DFT results

monoclinic KAcSiS4 (P2_1/m) by r2SCAN+rVV10 => electron occupation of the 3p subshell per sulfur atom 4.7, centroid of the occupied S 3p PDOS (E_VBM = 0) -1.80 eV
Ca3BiP (Pmmn) by r2SCAN+rVV10 => electron occupation of the 6s subshell per bismuth atom 1.8, centroid of the occupied Bi 6s PDOS (E_VBM = 0) -9.83 eV, electron occupation of the 6p subshell per bismuth atom 4.9, centroid of the occupied Bi 6p PDOS (E_VBM = 0) -1.18 eV, electron occupation of the 3p subshell per phosphorus atom 5.0, centroid of the occupied P 3p PDOS (E_VBM = 0) -1.74 eV
orthorhombic La2SnO5 (Pbam) by r2SCAN => electron occupation of the 5p subshell per tin atom 0.9, centroid of the occupied Sn 5p PDOS (E_VBM = 0) -3.65 eV, electron occupation of the 2p subshell per oxygen atom 4.9, centroid of the occupied O 2p PDOS (E_VBM = 0) -2.00 eV
Mg3Cu4Al2 (C2/m) by r2SCAN => electron occupation of the 3d subshell per copper atom 9.8, barycentre of the filled part of the Cu 3d band referenced to the Fermi energy -3.55 eV, electron occupation of the 3p subshell per aluminum atom 3.2, barycentre of the filled part of the Al 3p band referenced to the Fermi energy -3.48 eV